{"formula": "bare W(110)", "case": "O atom (in C5O5W; bonded to C, and to 2 W of the surface) of reacted W(CO)6 (split into C5O5W (on W) and CO (on W)), coverage 0.88 per nm²", "xc": "r2SCAN ΔSCF on r2SCAN+rVV10 geometries", "remark": "its lab check passed, but had no case like this; other products may be lower", "BE(O 1s) relative to the Fermi edge with single-line experimental calibration [eV]": 531.32}
{"formula": "amorphous InGaZnO4", "case": "O atom (neighbours Ga at 1.84 Å (which has 3 O), In at 2.14 Å (6 O), In at 2.28 Å (6 O); 2.87 Å from the defect) at an O vacancy (charge +1; the missing O was bonded to 2 Ga and 1 Zn; nearest metals Ga at 1.8 Å, Ga at 1.8 Å, Zn at 2.4 Å, Ga at 3.9 Å and In at 3.9 Å)", "xc": "HSE06 on r2SCAN geometries", "remark": "a learned potential made the glass; this form is never the stable one in HSE06", "s-orbital spin population in the atom's PAW sphere [electrons]": 0.004, "p-orbital spin population in the atom's PAW sphere [electrons]": 0.073}
{"formula": "isolated platinum adatom at an A step on Pt(111)", "xc": "RPBE", "remark": "the same calculation in r2SCAN+rVV10 missed its lab check on metal adatoms", "adsorption energy at the step foot, relative to the free atom (negative = bound) [eV]": -4.576}
{"formula": "amorphous SiO₂ with 4.1×10¹⁴ OH/cm²", "case": "reaction O-H* + MoCp2H2 → O-MoH(C5H5)2* + H2 (MoCp2H2 = bis(cyclopentadienyl)dihydridomolybdenum) at a full inhibitor layer of (dimethylamino)trimethylsilane (bound by SiMe3(NMe2) + H* → SiC3H9* + C2H7N; 2.8 per nm²), 1.45 nm² cell", "xc": "HSE06-D3(BJ)//r2SCAN+rVV10", "remark": "not checked against measurements; one patch of a glass that a learned potential made; the slab has a lower form", "reaction energy from the separated reactants to the adsorbed products [eV]": 1.90, "E(separated products) − E(separated reactants) [eV]": 1.74}
{"formula": "ZnS", "sg": "F-43m", "case": "(110) surface, 19.1 Å slab, relaxed in the 1×1 cell, cut between atomic planes 1.91 Å apart, with Zn and S outermost on both sides, for the Zn atom 0.56 Å below the outermost atom", "xc": "r2SCAN", "atomic displacement along the outward surface normal from the bulk-truncated position [angstrom]": -0.44, "in-plane displacement from the bulk position [angstrom]": 0.36, "Bader charge [e]": 0.90, "shortest zinc-sulfur distance [angstrom]": 2.253}
{"formula": "Si(001)-(2×1)-H surface", "case": "reaction SiH4(g) + H* → SiH3* + H2(g) (exchange with a surface group; the two bonds swap partners) at a surface Ge atom next to Si, 2.36 nm² cell", "xc": "r2SCAN+rVV10", "remark": "not checked against measurements", "adsorption energy before reaction (negative if bound) [eV]": -0.19, "E(separated products) − E(separated reactants) [eV]": -0.29, "pre-desorption reaction energy, from separated reactants to adsorbed products [eV]": -0.31, "desorption energy of the gas-phase product [eV]": 0.03}
{"formula": "V_O with NH added, near the amorphous HfO₂/amorphous InGa₃Zn₂O₈ interface", "case": "0.2 Å into the amorphous HfO2 from interface 1", "xc": "HSE06", "remark": "one site in one model; the glass itself may hold the carrier; the passivant doesn't stay bonded at the defect; includes a wider rearrangement of the stack; this method missed its lab check", "ε(+4/+3) − E_VBM, a-InGa₃Zn₂O₈ [eV]": 2.63, "ε(+3/0) − E_VBM, a-InGa₃Zn₂O₈ [eV]": 2.64}
{"formula": "H/Si(001)-(2×1), H-covered everywhere but the reaction site", "case": "reaction Ge2H6(g) → GeH3* + GeH3* (dissociative adsorption; GeH3 goes to the Si atom and GeH3 to the C atom) at the two atoms of one dimer (bare Si and bare C), 2.36 nm² cell", "xc": "transition-state theory on ωB97M-V//r2SCAN+rVV10 with a CCSD(T) cluster correction", "remark": "r2SCAN+rVV10 missed its lab check on barriers", "log10 r (r in s⁻¹ per free site), from the gas phase at 1 Torr and 400 °C": -0.9, "log10 r (r in s⁻¹ per free site), from the gas phase at 1 Torr and 600 °C": -0.3, "log10 r (r in s⁻¹ per free site), from the gas phase at 1 Torr and 800 °C": 0.2, "log10 r (r in s⁻¹ per free site), from the gas phase at 1 Torr and 1000 °C": 0.5, "log10 of the rate constant in s⁻¹ from the adsorbed state at 400 °C": 7.6, "log10 of the rate constant in s⁻¹ from the adsorbed state at 600 °C": 8.7}
{"formula": "freestanding HfO₂ membrane with (-111) faces and 5 cation layers, derived from the monoclinic P21/c polymorph", "case": "with 4 HF taken up on each face per 44 Å² cell", "xc": "r2SCAN+rVV10", "remark": "not checked against measurements; sensitive to the arrangement of H; the k-mesh can miss a band edge", "ionisation energy (mean of both faces) [eV]": 6.73, "electron affinity χ (two-surface average) [eV]": 2.03, "theoretical band gap (counting any surface states) [eV]": 4.70}
{"formula": "the gas-phase reaction MnCp(CO)2(PF3) → MnCp(CO)(PF3) + CO", "xc": "a collision-limit estimate on r2SCAN-D4//PBE0-D3(BJ)", "remark": "not checked against measurements; a ground state's spin is unsure", "log10 of the upper-bound first-order rate constant (s⁻¹) in the high-pressure limit at 200 °C": -8.3, "log10 of the upper-bound first-order rate constant (s⁻¹) in the high-pressure limit at 300 °C": -3.5, "log10 of the upper-bound first-order rate constant (s⁻¹) in the high-pressure limit at 400 °C": -0.2}
{"formula": "isolated neutral Ne–Sb diatomic system", "case": "lowest electronic state found, the interaction energy over the bare nuclei's repulsion", "xc": "scalar-relativistic r2SCAN", "remark": "not checked against measurements", "screening function at an interatomic distance of 3 Å": 4.21e-05, "screening function at an interatomic distance of 3.25 Å": 1.72e-05}
{"formula": "atomic O on the Ni-terminated δ-Ni2Si(100) surface", "case": "axes b < a < c, the most weakly bound atom of an adsorbed layer of 5.7 O atoms/nm² (3 per cell), with the others left on the surface, most stable site", "xc": "rev-vdW-DF2", "remark": "metastable, as a structure with a displaced host atom lies lower", "maximum displacement of a substrate atom due to all O atoms in the supercell [angstrom]": 0.50, "E_strain of the host lattice (whole cell, due to all O atoms) [eV]": 0.68}
{"formula": "rutile titanium dioxide", "sg": "P4₂/mnm, No. 136", "case": "Ge(Ti)", "xc": "r2SCAN with HSE06 band edges + a polaron self-interaction correction", "remark": "a charge may not be stable; the host's gap is unsure", "transition level ε(+1/0) measured from the VBM [eV]": 0.11, "transition level ε(+1/0) measured down from the CBM [eV]": 3.27}
{"formula": "hcp-Ru STGB (10-12)[1-210] with Ag solute", "case": "one solute atom per 0.69 nm²", "xc": "r2SCAN", "remark": "only its sign was checked against measurements", "Rice-Wang change in cleavage work per impurity atom (negative when embrittling), impurity at its minimum-energy site on either cleaved surface [eV]": -1.87, "segregation-induced change in ideal work of fracture per unit area, solute at its most stable site on either fracture surface [J m-2]": -0.44}
{"formula": "1L-WSe₂ on 2L-MoSe₂ (AbA BaB AcA from the bottom)", "case": "sites lettered from the bottom, anions in capitals, strained to a common lattice", "xc": "rev-vdW-DF2", "remark": "not checked against measurements", "lattice parameter [angstrom]": 3.296, "E_b per interface [meV/Å^2]": 22.71, "potential step (top vacuum minus bottom vacuum) [mV]": -12.9, "out-of-plane polarization P_2D (positive upward) [pC/m]": -0.114}
{"formula": "a-InGaZnO (In:Ga:Zn = 2:1:2)", "case": "Ga atom (bonded to 4 O; to 5 O without the defect; 3.35 Å from the defect) at an O vacancy holding one H (charge -1; as H on metal; the missing O was bonded to 1 In, 1 Ga and 2 Zn; nearest metals Ga at 1.5 Å, In at 1.9 Å, Zn at 2.2 Å, In at 3.0 Å and In at 3.6 Å)", "xc": "r2SCAN", "remark": "such values missed their lab check; a learned potential made the glass; metals trap two of the electrons, and in HSE06 such forms are almost never as stable as charge +1", "quadrupole interaction constant C_Q of the ⁷¹Ga nucleus [MHz]": -20.4, "quadrupolar asymmetry parameter η_Q": 0.43}
{"formula": "gaseous C2H5Br", "case": "name: bromoethane", "xc": "ωB97X-D3(BJ)", "q_Hirshfeld(CH₃ group) [e]": 0.03, "q_Hirshfeld(CH₂ group) [e]": 0.04, "Hirshfeld atomic charge of Br [e]": -0.07}
{"formula": "diamond cubic silicon", "case": "Be(Si), charge -2, Td symmetry, atom: the defect's Be, with 4 Si as neighbours", "xc": "r2SCAN", "Einstein frequency along the stiffest axis (all other atoms fixed) [cm^-1]": 542, "Einstein wavenumber along the intermediate principal axis (all other atoms fixed) [cm^-1]": 541, "Einstein wavenumber along the softest principal axis (all other atoms fixed) [cm^-1]": 531}
{"formula": "bare TiN(100)", "case": "reaction Et2S2 → C2H5S* + C2H5S* (Et2S2 = diethyl disulfide), 1.16 nm² cell", "xc": "r2SCAN+rVV10", "remark": "not checked against measurements", "energy change from isolated reactants to adsorbed products, surface annealed [eV]": -3.01}
{"formula": "vacant O site in amorphous Ga–Zn oxide (Ga:Zn = 1:1)", "case": "162-atom sample no. 8", "xc": "HSE06", "remark": "a learned potential made the glass; not checked against measurements", "macroscopic migration barrier, highest saddle on the easiest long-range path minus deepest-site energy, q = +2 [eV]": 2.32}
{"formula": "gallium zinc oxide (amorphous, 1 Ga per 2 Zn)", "case": "O atom (bonded to 2 Ga; 3.88 Å from the defect) at interstitial H (charge -1; as a hydroxyl; nearest metals Zn at 2.5 Å, Zn at 2.7 Å, Zn at 2.8 Å, Ga at 2.9 Å and Ga at 3.0 Å)", "xc": "HSE06 on r2SCAN geometries", "remark": "such values missed their lab check; a learned potential made the glass; it may ionize in a larger cell; metals trap two of the electrons, and in HSE06 such forms are almost never as stable as charge +1", "¹⁷O NMR quadrupolar coupling parameter C_Q [MHz]": -5.20}
{"formula": "gaseous Cp", "case": "name: cyclopentadienyl radical", "xc": "binary-encounter-Bethe (BEB) theory on Hartree-Fock orbitals with an ωB97M-V threshold", "remark": "not checked against measurements", "incident electron energy at maximum ionization cross section [eV]": 74}
{"formula": "wurtzite Al0.75Sc0.25N with Zn on 2.08% of the cation sites and Zr on 2.08% of the cation sites", "case": "stress-free, one quasi-random Al34Sc12ZrZnN48 cell", "xc": "HSE06", "remark": "this method missed its lab check", "theoretical band gap (counting any defect levels) [eV]": 4.58}
{"formula": "titanium trialuminide (Al₃Ti)", "sg": "I4/mmm, No. 139", "case": "(103)-oriented surface, outer planes as cut: Al/Ti/Al/Al at depths of 0.0/0.6/1.1/1.7 Å, axes: 3.8 × 3.8 × 8.6 Å", "xc": "RPBE//rev-vdW-DF2", "remark": "not checked against measurements", "surface energy (at mid-range chemical potentials) [J m-2]": 2.06}
{"formula": "reaction MoO2(acac)2(g) + 1/6 O3(g) → Mo(s) + 7/2 CH3CHO(g) + 3 CO(g)", "case": "acac: acetylacetonate", "xc": "rev-vdW-DF2", "remark": "this method missed its lab check, putting depositions too far uphill", "E_elec(products) − E_elec(reactants) [eV]": 5.47, "free energy change of the reaction at 200 °C, 1 bar of each gas [eV]": 0.76, "free energy change of the reaction at 300 °C, 1 bar of each gas [eV]": -0.13, "free energy change of the reaction at 400 °C, 1 bar of each gas [eV]": -1.00}
{"formula": "θ-alumina", "sg": "C2/m, No. 12", "case": "diffusion of interstitial H, path: the lowest for long-range travel along one line, charge +1", "xc": "HSE06", "remark": "not checked against measurements", "lowest eigenvalue of the saddle-point elastic dipole tensor relative to the orientation-averaged ground state (positive for lattice expansion) [eV]": -6.7, "middle principal value of the elastic dipole difference between the transition state and the orientational average of the ground state, positive for expansion [eV]": -0.7, "max. principal value of the migration dipole tensor, transition state minus orientational average of the ground state (> 0 for expansion) [eV]": 0.8}
{"formula": "baddeleyite (zirconia)", "case": "Li(Zr), with the pure elements as reservoirs", "xc": "rev-vdW-DF2 with HSE06 band edges", "remark": "an unsure finite-size correction; not checked against measurements", "formation energy with the Fermi level at midgap [eV]": 6.81, "equilibrium charge state for a mid-gap Fermi level [e]": -3}
{"formula": "amorphous In-Ga-Zn oxide (In:Ga:Zn = 4:2:3)", "case": "O atom (bonded to 2 In, 1 Ga and 1 Zn at 2.00 to 2.23 Å), defect-free, quenched sample 2", "xc": "r2SCAN with semicore states", "remark": "such values missed their lab check; a learned potential made the glass; the sign means little, as η is near 1", "¹⁷O NMR quadrupolar coupling parameter C_Q [MHz]": -2.17}
{"formula": "gas-phase dissociation BMeEt → BEt + CH3", "xc": "PBE0-D3(BJ)//ωB97X-D3(BJ)", "remark": "not checked against measurements", "bond dissociation energy D_0 [eV]": 3.51}
{"formula": "polar orthorhombic Hf₀.₅Zr₀.₅O₂ (space group 29) with a cation-site Ti fraction of 6.25%", "case": "(001) film at -1% biaxial strain, one quasi-random Hf15Zr15Ti2O64 cell, lowest unconstrained path found for polarization reversal in 32 formula units", "xc": "LDA", "remark": "not checked against measurements; the path passes a structure below both polar states", "energy barrier to polarisation reversal, ΔE_b [meV per formula unit]": 32.6}
{"formula": "antipolar orthorhombic (Pbca) ZrO2 with Ta on 12.5% of the cation sites and compensating vacancies on 3.12% of the cation sites", "case": "stress-free, one quasi-random Zr27Ta4O64 cell", "xc": "HSE06 on r2SCAN+rVV10 geometries", "remark": "not checked against measurements", "ΔE vs. Pca2_1 [meV per formula unit]": -6.6}
{"formula": "gaseous IrF2Cl", "case": "name: chlorodifluoroiridium", "xc": "CCSD(T)//ωB97X-D3(BJ)", "remark": "not checked against measurements; a ground state's spin is unsure", "IP_ad [eV]": 10.45, "EA_adiab [eV]": 3.16, "first VDE of the corresponding monoanion [eV]": 3.39}